Calculated properties

## bare TiN(100) versus amorphous SiO2 with 4.1 OH per nm², initial uptake of tricarbonyl(trimethylenemethane)ruthenium after the inhibitor butyl(dimethylamino)dimethylsilane (100 Pa; a layer with a one-molecule gap in each cell wherever it stays), precursor at 10 Pa
transition-state theory on rev-vdW-DF2//r2SCAN+rVV10 (no better than guessing on published processes) results
remark: this method missed its lab check on sticking probabilities; first steps on ideal surfaces, not a film's selectivity; one patch of a glass that a learned potential made; the limits are for a further step that takes 1 s or no time; the reference surface relaxed to a lower form; the slab has a lower form; this approach missed its lab check on selectivity; uptake on SiO2 is rough
lower-bound log₁₀ uptake-rate ratio, TiN(100)/SiO2, at 150 °C: 8.4
lower-bound log₁₀ uptake-rate ratio, TiN(100)/SiO2, at 250 °C: 4.1
lower-bound log₁₀ uptake-rate ratio, TiN(100)/SiO2, at 350 °C: 1.6
upper limit of log10 of the uptake rate on TiN(100) over that on SiO2 at 150 °C: 13.2
upper limit of log10 of the uptake rate on TiN(100) over that on SiO2 at 250 °C: 12.7
upper limit of log10 of the uptake rate on TiN(100) over that on SiO2 at 350 °C: 12.6